Calculated properties

Calculations on AlWGe [P3212, trigonal] with r2SCAN meta-GGA yield a net magnetization of 0.00 Bohr magnetons per atom.
With r2SCAN meta-GGA, we obtain for LiAlSi2N4 [Pmn21] a net magnetization of 0.00 Bohr magnetons per atom.
With r2SCAN meta-GGA, we obtain for Sc7NiS6 [R-3, rhombohedral] a net magnetization of 0.00 Bohr magnetons per atom.
Calculations on Sc2MgO4 [Fd-3m, cubic] with r2SCAN+rVV10 yield a net magnetization of 0.00 Bohr magnetons per atom.
Calculations on Ga2Ni7O10 [P1, triclinic] with r2SCAN+U yield a net magnetization of 0.00 Bohr magnetons per atom.
Calculations on HfTl2F6 [C2/m, monoclinic] with r2SCAN meta-GGA yield a net magnetization of 0.00 Bohr magnetons per atom.
Calculations on Mo2FeNiSr2Ba2O12 [Pmmm, orthorhombic] with r2SCAN+U yield a net magnetization of 0.00 Bohr magnetons per atom.
Calculations on Sr5NaGeSe5 [Amm2, orthorhombic] with r2SCAN meta-GGA yield a net magnetization of 0.00 Bohr magnetons per atom.